Task: estimate the LDA result for a 5-layer stack of BN in Ab Bc Cb Bc Ab stacking (sites lettered from the bottom, anions in capitals) (remark: not checked against measurements).
Answer: a (fixed at the monolayer value) 2.489 angstrom, electrostatic potential difference (vacuum above minus vacuum below) 0.0 mV and perpendicular 2D polarization P_⊥ (positive from bottom to top) 0.000 pC/m

Q: What does r2SCAN give for the Be-H pair (Be(Ga)–H(i)) in gallium(III) nitride (GaN) (charge 0, C3v symmetry, local vibrational mode: the 4th highest of 5, in a phonon gap) (remark: its lab check passed, but had no case like this)?
A: The ν_harm is 456 cm^-1, the harmonic frequency with the defect's H replaced by D is 451 cm^-1 and the harmonic wavenumber after ¹⁴N → ¹⁵N isotope substitution at an N site 1.01 Å from the defect H atom is 451 cm^-1.

Q: What does r2SCAN give for an O atom (bonded to 3 In; 3.09 Å from the defect) at interstitial H (charge -1; as H on metal; nearest metals Zn at 1.6 Å, In at 1.9 Å, In at 2.4 Å, In at 3.1 Å and In at 3.2 Å) in a-In–Ga–Zn–O with cation ratio In:Ga:Zn = 4:2:3 (remark: not checked against measurements; a learned potential made the glass; usually not the lowest form at this charge; includes a lasting rearrangement of the glass; without the cell's charged background, about 0.2 eV higher per unit of positive charge; with the core hole its sign may differ)?
A: The initial-state ΔBE(O 1s) vs. the O mean in the defect-free film is -0.48 eV and the initial-state ΔBE(O 1s) vs. the same atom without the defect is -0.03 eV.

Q: What does binary-encounter-Bethe (BEB) theory on Hartree-Fock orbitals with an ωB97M-V threshold give for gaseous ZrCl3(OiPr) (name: trichloro(isopropoxo)zirconium) (remark: not checked against measurements; Hartree-Fock's electronic state may differ from DFT's)?
A: The total electron-impact ionization cross section at 12 eV is 0.324 Å², the total electron-impact ionization cross section at 15 eV is 2.18 Å², the total electron-impact ionization cross section at 20 eV is 7.26 Å², the total electron-impact ionization cross section at 30 eV is 14.3 Å², the total electron-impact ionization cross section at 50 eV is 20.3 Å² and the total electron-impact ionization cross section at 70 eV is 21.7 Å².

Task: estimate the LAK result for the barium platinum silicide BaPtSi3 (I4mm) (r2SCAN-optimized geometry).
Answer: resistivity–mean free path product for transport along a, constant-λ approximation 14.7 ×10⁻¹⁶ Ω m², ρλ along the c axis at constant λ 22.9 ×10⁻¹⁶ Ω m² and product of bulk resistivity and electron mean free path ρ_0λ (constant λ, conductivity averaged over directions) 16.7 ×10⁻¹⁶ Ω m²

Q: What does HSE06 on r2SCAN geometries give for the 36 In atoms in amorphous In-Zn-O with In:Zn = 1:1 (non-defective cell, melt-quench realization 3) (remark: such values missed their lab check, which had only other elements; a learned potential made the glass)?
A: The ¹¹⁵In C_Q magnitude averaged over all sites is 207 MHz, the average absolute ¹¹⁵In NQCC (C_Q) across the 15 sites bonded to 5 O atoms is 233 MHz and the average absolute ¹¹⁵In NQCC (C_Q) across the 21 sites bonded to 6 O atoms is 189 MHz.

Task: estimate the HSE06 on r2SCAN+rVV10 geometries result for AlN:Ca,Hf (8.33 and 8.33 cat%, respectively), layered hexagonal structure with the layers fixed flat (zero stress, one Al40Ca4Hf4N48 special quasirandom structure (SQS)) (remark: not checked against measurements).
Answer: energy difference from the wurtzite phase, E − E_wurtzite 188.7 meV per formula unit

Task: estimate the r2SCAN + Boltzmann transport with a constant mean free path result for MgZn2-type KNa2 (r2SCAN-optimized geometry) (remark: this method missed its lab check; a lower, magnetic state may exist; the bands' parts of the mean Hall coefficient nearly cancel, so unequal scattering could change even its sign).
Answer: apparent carrier concentration from the magnitude of the mean Hall coefficient at 295 K 2.01 ×10²² cm⁻³ and Hall mobility at 295 K normalized to a 1 nm mean free path 1.35 cm2/V·s

Q: What does r2SCAN on r2SCAN+rVV10 geometries give for a free-standing (210) film of 7 cation layers cut from antipolar orthorhombic (Pbca) ZrO2 (indexed on a 10.1 × 5.3 × 5.1 Å cell, bare) (remark: not checked against measurements)?
A: The surface energy (mean of both faces) is 1.71 J m⁻², the total energy relative to the bulk m-phase (P21/c) is 605.1 meV per cation, the bulk energy of the parent phase with respect to monoclinic P21/c bulk is 39.8 meV per cation and the absolute value of the vacuum-level discontinuity across the film is 0.13 eV.

Task: estimate the r2SCAN+rVV10 result for monoclinic (P21/c) ZrO2 with Y on 6.25% of the cation sites and compensating vacancies on 1.56% of the O sites (clamped to the polar phase's (001) plane at +1% biaxial strain, in its own lowest orientation, one quasi-random Zr30Y2O63 cell) (remark: not checked against measurements).
Answer: calculated E_g (counting any defect levels) 4.06 eV

Task: estimate the optB88-vdW//rev-vdW-DF2 result for the reaction CN* → C* + N* on N-terminated ε-TaN(10-11) (remark: not checked against measurements).
Answer: Δ_rE for separately adsorbed species 0.08 eV

Q: What does HISS give for V_O defect in the interface region of a-HfO2 on a-InGaZn4O7 (mixed In/Zn coordination (1 In, 3 Zn), 5.5 Å inside a-InGaZn4O7 from interface 1) (remark: one site in one model; one charge is only metastable; the glass itself may hold the carrier; a nearby site is lower; a lower state of another sort isn't counted; not converged with the cell's size; a lower structure may be missing; the same calculation in HSE06 missed its lab check)?
A: The (+2/+1) charge transition level above the a-InGaZn4O7 VBM is 3.44 eV.

Q: What does r2SCAN give for Ti on Si's site in β-Si3N4 (P63/m) (in its lowest form at each charge) (remark: not checked against measurements)?
A: The lowest eigenvalue of the elastic dipole tensor in charge state 0 (positive for lattice expansion) is 7.9 eV, the intermediate eigenvalue of the elastic dipole tensor in charge state 0 (positive for lattice expansion) is 12.0 eV and the largest eigenvalue of the defect force-dipole tensor at charge 0 (positive when the defect expands the lattice) is 14.5 eV.

Task: estimate the DD-PBE0 on r2SCAN+rVV10 geometries result for rutile TiO2 ((100) film strained 25% of the way to the lattice of RuO2, space group Pnnm) (remark: not checked against measurements; its symmetry isn't settled).
Answer: calculated E_g 2.96 eV

Task: estimate the r2SCAN+rVV10 result for wurtzite GaN containing 16.7 at.% lutetium relative to total cations ((0001)-oriented film at 0% biaxial strain, single Ga40Lu8N48 special quasirandom structure).
Answer: average effective coordination number of Ga 4.0, average bond distance of Ga to its bonded neighbors 1.956 angstrom, average effective coordination number of Lu 4.0, average bond distance of Lu to its bonded neighbors 2.156 angstrom, average effective coordination number of N 3.8 and average bond distance of N to its bonded neighbors 1.975 angstrom

Q: What does LC-ωPBE-D3(BJ)/SMD//B3LYP-D4 give for the aqueous cleavage of the Si-O bond of Si((CH2)3NH2)(OH)2-OSiH3 (a cluster model of a low-k film or a silane's monolayer) by OH⁻ (microsolvated by 3 extra waters, 1 mol/L etchant, associative route) (remark: this method missed its lab check)?
A: The ΔG‡(25 °C, largest rise from reactants or any earlier minimum) is 67.1 kJ/mol and the log10 of the pseudo-first-order Eyring rate constant per bond in s⁻¹ at 25 °C and 1 mol/L etchant is 1.0.